zinc-blende SnGe(110), 4.4 Å thick hydrogen-passivated film
functional: DFT-PBE
CBM depth below vacuum: 3.53 eV

Hf1 Te2 (space group P-3m1), free-standing 2D crystal, layer count 1
functional: DFT (LDA)
density of states within about 0.2 eV of the Fermi energy: 0.310 states/eV per atom

Br12 Li1 Na1 Nb2 (space group Pc), Te_{Br} (site 4 of 12), substituted fraction x = 1/24
functional: PBE+D3(BJ)
remark: doubtful
total magnetic moment per cell: 0.111 Bohr magnetons
maximum spin magnetic moment on a single atom: 0.044 Bohr magnetons

InGa3Se3S (space group P3m1), Sn substituting for In, under +2% of biaxial strain in the (0001) plane (on the ordered crystal's own axes), 1 in 4
functional: PBE+D3(BJ)
substitutional energy: 1.06 eV

Ti2CN (space group P-3m1)
functional: PET-OMat-S (machine-learned potential)
formation energy: -1.16 eV/atom

Cl2 Li5 N1 (space group R-3m)
functional: DFT-PBEsol
formation energy: -1.16 eV/atom

CuInSeS (space group Cc), (010) surface, 11.9 Å film
functional: DFT-PBE
remark: doubtful: it includes the strain energy of another functional's geometry
γ_surf: 0.40 J/m²

As4 Mg1 Rh6 (space group P-6m2), Ni_{Rh} (4-fold site), substituted fraction x = 1/18
functional: DFT-PBE
density of states within about 0.4 eV of the Fermi energy: 0.471 states/eV per atom

zinc-blende GaN(110), film thickness 8.0 Å
functional: DFT (LDA)
remark: doubtful: it includes the strain energy of another functional's geometry
γ_surf: 2.08 J/m²

Ga3N2As (space group I-4m2), (100) surface, 5.3 Å film
functional: PBE+D3
density of states within about 0.2 eV of the Fermi energy: 0.155 states/eV per atom

In3TeSeS, sheet
functional: DFT-PBE
remark: doubtful
IP: 5.75 eV

GaAl2Sb3 (space group Imm2)
functional: TPSS
calculated E_g (direct): 0.910 eV

Ga1 Ge2 Sb1 Te5 (space group P3m1), Br_{Te} (next to 6 Ge), doped with 20% bromine
functional: rSCAN
remark: doubtful: the average over energy may be far from the value at the Fermi level itself, and can even change the other way
density of states within about 0.4 eV of the Fermi energy: 0.218 states/eV per atom

demicheleite-(I) (BiSI) (space group Pnma), (010) surface, 8.3 Å film
functional: MACE-MPA-0+D3(BJ) (machine-learned potential)
γ_surf: 0.45 J/m²

GaB3P4 (space group P-43m)
functional: DFT-PBEsol
isotropic aggregate V_P: 9.122 km/s
transverse elastic wave velocity in the polycrystal: 5.690 km/s
θ_D from elastic constants: 783.9 K

CoPt2Ni (space group P2/m)
functional: DFT-PBEsol
density of states within about 0.4 eV of the Fermi energy: 1.282 states/eV per atom
spin polarization around the Fermi energy: -47.29 %
maximum spin magnetic moment on a single atom: 1.927 Bohr magnetons

MoSeTe (space group R3m), sheet, 3 layers
functional: DFT (LDA)
energy of cleavage: 0.31 J/m²

tetragonal SrC2 (space group I4/mmm), neutral V_{C}, 24-atom host supercell
functional: DFT-PBEsol
total magnetic moment per cell: 2.001 Bohr magnetons
maximum spin magnetic moment on a single atom: 0.762 Bohr magnetons

Se1 Te1 Zn2(11-20) (space group P3m1), film thickness 4.1 Å
functional: HSE06@PBE
calculated E_g (direct): 3.685 eV
expt.: bulk ZnSe0.5Te0.5 (alloy, F-43m): band gap 2.12 eV

Al1 Ga3 Lu4 O12 (space group R3)
functional: PBE+D3(BJ)
direction-averaged hole mass m_h (harmonic mean): 2.024 m₀

As1 Ga3 Sb2 (space group Pm), Sn_{Ga} (site 3 of 6), substituted fraction x = 1/12
functional: DFT-PBEsol
lattice parameter a: 7.392 angstrom
lattice parameter b: 4.274 angstrom
length of lattice vector c: 10.41 angstrom
average distance from the dopant site to its 4 nearest neighbors: 2.790 angstrom
lattice volume change on a per-atom basis: 2.824 %

O4 Sb1 Y1 (space group P2/c)
functional: DFT-r2SCAN
calculated band-gap energy: 3.08 eV

Ge2 Si2 Ti1 V1 (space group F222)
functional: PET-MAD-S 1.6 (machine-learned potential)
shear modulus (VRH average): 109.5 GPa
Young's modulus (Voigt–Reuss–Hill average): 259.8 GPa

Mg2 O8 Ti3(100) (space group C2/m), film thickness 4.9 Å
functional: PBE+U
IP: 5.23 eV